Computed values

When anti-CdCl2-type diyttrium carbide (shear strain of +1.12% between the [11-20] and [0001] directions) is calculated with LDA, the electronic DOS in a window of about ±0.2 eV centered on the Fermi energy is 0.963 states/eV per atom and the average electron speed at the Fermi level is 2.186 10⁵ m/s.

We ran MS-B86bl on InTe2 (space group #194) and found that its electronic DOS in a window of about ±0.2 eV centered on the Fermi energy is 0.631 states/eV per atom.